First-principles data

r²SCAN run on VPd3 on ZnO(000-1) finished: specific interfacial energy = 0.84 J/m2